Compound; Symmetry; Case; Method; Remark; Energy of substitution [eV]
trigonal Ge4 Ir1; P3₁21, No. 152; point defect Zr(Ir), 1 out of 6; DFT-HSE06; doubtful: it includes the strain energy of another functional's geometry; 2.47
Ni9Zn2Sb; P4/mmm; Pb substituting for Sb, 1 in 4; r2SCAN+rVV10; -; 1.34
rhombohedral Ca4 Ge1 N8 Sn3; R3̄m, No. 166; point defect Sb(Sn), 1 out of 6; DFT-PBEsol; -; 1.75
ZrTiSe4; P2/m; V substituting for Zr, 1 in 4; HSE06+D3(BJ); -; 2.08
hexagonal Al1 Be1 La3 S7; P6₃, No. 173; point defect Sn(Al), 1 out of 4; mBEEF; doubtful: it includes the strain energy of another functional's geometry; 3.16
HfZrMoRh; F-43m; Ag substituting for Rh, 1 in 8; DFT-PBEsol; -; 1.52
RuCoCuAl; F-43m; Ag substituting for Ru, 1 in 8; DFT-r2SCAN; doubtful: it includes the strain energy of another functional's geometry; 0.42
monoclinic Cu1 Rh1 Se4; P2/m, No. 10; point defect Zn(Cu), 1 out of 4; AM05; doubtful: it includes the strain energy of another functional's geometry; -0.18
orthorhombic Bi1 Cu1 Hf1 S4; Imma, No. 74; point defect Ta(Hf), 1 out of 4; AM05; doubtful: it includes the strain energy of another functional's geometry; 2.00
2H delafossite silver aluminum oxide; -; point defect Co(Al), 1 out of 8; r2SCAN+rVV10; -; 4.73
BaSr3Zr4O12; Pm; La substituting for Zr (site 1 of 2), 1 in 8; PET-OMat-S+D3(BJ) (machine-learned potential); -; 3.14
TaRh; P4/nmm; Mo substituting for Ta, 1 in 16; DFT-r2SCAN; -; 0.78
orthorhombic Cu2 S3 Si1; Cmc2₁, No. 36; point defect Sb(Cu), 1 out of 12; DFT (LDA); doubtful: it includes the strain energy of another functional's geometry; 2.88
VNiSi; P3m1; Ge substituting for Si (next to 4 Ni), 1 in 12; DFT-r2SCAN; -; 0.47
monoclinic Cu3 K1 Se2; C2/m, No. 12; point defect Zn(Cu) (9-fold site), 1 out of 18; PET-OMat-S (machine-learned potential); -; -0.05
bcc vanadium; -; point defect Ge(V), 1 out of 32; BEEF-vdW; -; -1.03